r²SCAN + SOC predicts that BiO3Rb (#148) has a r2SCAN gap with the coupling of 1.72 eV.
r²SCAN + SOC gives AsClF3K (#2) a r2SCAN gap with the coupling of 4.94 eV.
r²SCAN + SOC gives CsLuSe3Zn (#63) a r2SCAN gap with the coupling of 2.50 eV.
r²SCAN + SOC gives Br3H3SSn (#26) a r2SCAN gap with the coupling of 0.94 eV.
r²SCAN + SOC gives AgCl4CuK2 (#74) a r2SCAN gap with the coupling of 2.50 eV.
r²SCAN + SOC predicts that Ag2F4Sr (#12) has a r2SCAN gap with the coupling of 1.67 eV.
r²SCAN + SOC predicts that C17H16O4 (#1) has a r2SCAN gap with the coupling of 3.16 eV.
r²SCAN + SOC gives AuCoO2 (#194) a r2SCAN gap with the coupling of 0.47 eV.
r²SCAN + SOC gives FrGaS2 (#15) a r2SCAN gap with the coupling of 3.63 eV.
r²SCAN + SOC predicts that AsCd2Ge2P3 (#5) has a r2SCAN gap with the coupling of 0.93 eV.
r²SCAN + SOC predicts that C13H14O2 (#4) has a r2SCAN gap with the coupling of 3.02 eV.
r²SCAN + SOC predicts that Na3Li(NO3)4 (R32) has a r2SCAN gap with the coupling of 3.53 eV.